{"formula": "BCo", "sg": "P-6m2", "case": "constrained to the RuB lattice", "xc": "mTASK", "density of states within about 0.2 eV of the Fermi level [states/eV per atom]": 0.396, "mean Fermi velocity [10⁵ m/s]": 5.546, "spin polarisation near the Fermi level [%]": -18.73, "largest spin moment on one atom [μB]": 1.437}
{"formula": "TiPtTe4", "sg": "P2/m", "xc": "SOGGA", "density of states within about 0.2 eV of the Fermi level [states/eV per atom]": 0.644}